DFT results

Within WC, AsCaClMg3Se2 [Immm, No. 71] (remark: doubtful: it includes the strain energy of another functional's geometry) is found to have an energy of mixing ΔE_mix (reference states: Ca4AsSe2Cl and Mg4AsSe2Cl, both in space group I4/mmm) of 22.94 meV per atom.